Simulation summary

According to DFT (r2SCAN), YNiSn2 (Pnma, orthorhombic) has a mean Bader basin volume V_Bader of Y of 16.5 Å3, a mean Bader basin volume V_Bader of Ni of 16.9 Å3 and a mean Bader basin volume V_Bader of Sn of 26.6 Å3. At the r2SCAN+rVV10 level, Cs2Sr3I8 (C2/m, monoclinic) shows an E_hull of 54 meV/atom, a cohesion energy of 3.33 eV/atom, a crystallographic density Dx of 3.68 g cm⁻³ and a formation energy with SOC of -1.855 eV/atom. According to hybrid DFT (HSE06), PdSn4P2 (P2/m, monoclinic) has a calculated Eg of 0.0 eV. At the r2SCAN shifted to the HSE06 gap level, SrBiO2Br (Cmcm, orthorhombic) shows a direct optical absorption onset E_onset at 1 μm⁻¹ of 4.78 eV, a calculated optical absorption onset relative to Eg of 0.52 eV, a direct optical absorption onset E_onset at 10 μm⁻¹ of 5.09 eV, an α at 589 nm (direct transitions only) of 0.00 per μm and a theoretical maximum power conversion efficiency of a 0.5 μm thick solar cell from direct absorption of 0.0 %. At the DFT (r2SCAN) level, Zr2CuAu3Al2 (P3m1, trigonal) shows a bulk modulus B of 146 GPa. According to hybrid DFT (HSE06), C5H6ClNO5 (P-1, triclinic) has a calculated Eg of 4.0 eV. At the r2SCAN+U level, MnSiF6 (P21/c) shows a m*h,b of 6.9 mₑ and a hole effective mass along the a axis of 37 mₑ. At the DFT (r2SCAN) level, MgAu6Ge2 (C2/m, monoclinic) shows a ρλ figure of merit along the worst transport axis of 16.1 ×10⁻¹⁶ Ω m².